orthorhombic Ag3Au2Ga3 (Cmcm, orthorhombic)
functional: r2SCAN meta-GGA
plasma frequency: 5.19 eV
rms Fermi velocity: 8.27 ×10⁵ m/s
resistivity times mean free path: 16.0 ×10⁻¹⁶ Ω m²
lowest plasma frequency: 5.04 eV
highest plasma frequency: 5.44 eV
resistivity times mean free path along best axis: 15.3 ×10⁻¹⁶ Ω m²

Zr5Hg3 (P4/mmm)
functional: r2SCAN meta-GGA
plasma frequency: 3.69 eV
rms Fermi velocity: 3.61 ×10⁵ m/s
resistivity times mean free path: 14.3 ×10⁻¹⁶ Ω m²
lowest plasma frequency: 2.52 eV
highest plasma frequency: 4.15 eV
resistivity times mean free path along best axis: 10.9 ×10⁻¹⁶ Ω m²

monoclinic Ba4Ag2Au5 (P2/m, monoclinic)
functional: r2SCAN meta-GGA
plasma frequency: 2.58 eV
rms Fermi velocity: 5.40 ×10⁵ m/s
resistivity times mean free path: 46.2 ×10⁻¹⁶ Ω m²
lowest plasma frequency: 2.05 eV
highest plasma frequency: 3.11 eV
resistivity times mean free path along best axis: 35.3 ×10⁻¹⁶ Ω m²

hexagonal Hf6CoSb2 (P-62m, hexagonal)
functional: r2SCAN meta-GGA
plasma frequency: 3.36 eV
rms Fermi velocity: 4.05 ×10⁵ m/s
resistivity times mean free path: 17.9 ×10⁻¹⁶ Ω m²
lowest plasma frequency: 1.66 eV
highest plasma frequency: 5.32 eV
resistivity times mean free path along best axis: 7.27 ×10⁻¹⁶ Ω m²

orthorhombic AgCuIrO4 (Imma, orthorhombic)
functional: r2SCAN+U
plasma frequency: 1.70 eV
rms Fermi velocity: 2.01 ×10⁵ m/s
resistivity times mean free path: 37.5 ×10⁻¹⁶ Ω m²
lowest plasma frequency: 1.25 eV
highest plasma frequency: 2.08 eV
resistivity times mean free path along best axis: 24.5 ×10⁻¹⁶ Ω m²

trigonal WMoTeSeS2 (P3m1, trigonal)
functional: r2SCAN+rVV10
plasma frequency: 0.54 eV
rms Fermi velocity: 1.89 ×10⁵ m/s
resistivity times mean free path: 357 ×10⁻¹⁶ Ω m²
lowest plasma frequency: 0.00 eV
highest plasma frequency: 0.66 eV
resistivity times mean free path along best axis: 238 ×10⁻¹⁶ Ω m²

monoclinic Mg8CoSn2 (C2/m, monoclinic)
functional: r2SCAN meta-GGA
plasma frequency: 2.79 eV
rms Fermi velocity: 4.03 ×10⁵ m/s
resistivity times mean free path: 28.8 ×10⁻¹⁶ Ω m²
lowest plasma frequency: 2.49 eV
highest plasma frequency: 2.97 eV
resistivity times mean free path along best axis: 25.0 ×10⁻¹⁶ Ω m²

tetragonal BaCrPdAs2 (I-4m2, tetragonal)
functional: r2SCAN meta-GGA
plasma frequency: 2.46 eV
rms Fermi velocity: 2.94 ×10⁵ m/s
resistivity times mean free path: 26.2 ×10⁻¹⁶ Ω m²
lowest plasma frequency: 0.55 eV
highest plasma frequency: 2.98 eV
resistivity times mean free path along best axis: 17.8 ×10⁻¹⁶ Ω m²